First-principles data

elementary step CH₃C(C)CH₂* + O* → CH₃C(C)CH* + OH* on Ru(0001)
functional: optB88-vdW//rev-vdW-DF2
remark: not checked against measurements
ΔE_rxn (species adsorbed separately): 0.50 eV

Mo(110) with a (2×1) array of threefold-coordinated O adatoms at a coverage of 0.5 ML, reaction Ru(dmbd)(CO)3 → Ru(dmbd)(CO)2* + CO* (Ru(dmbd)(CO)3 = tricarbonyl(2,3-dimethylbutadiene)ruthenium), 1.12 nm² cell
functional: r²SCAN+rVV10
remark: not checked against measurements; the product is barely a minimum
energy of the adsorbed products relative to the separated reactants: -2.13 eV

methylated amorphous SiO2 (a model of SiOCH), with 2.8 Si-CH3 and 1.4 OH per nm², reaction O-H* + Hf(MeCp)2Me(OMe) → O-Hf(MeCp)2Me* + MeOH (Hf(MeCp)2Me(OMe) = methoxo(methyl)bis(methylcyclopentadienyl)hafnium), 1.45 nm² cell
functional: ωB97M-V//r²SCAN+rVV10
remark: not checked against measurements; one patch of a glass that a learned potential made; the slab may have a lower form
energy of the adsorbed products relative to the separated reactants: -0.91 eV
energy of the separated products relative to the separated reactants: -0.69 eV
reaction energy from the separated reactants to the separated products, with the surface annealed: -0.98 eV
reaction energy for desorption of the gaseous product: 0.22 eV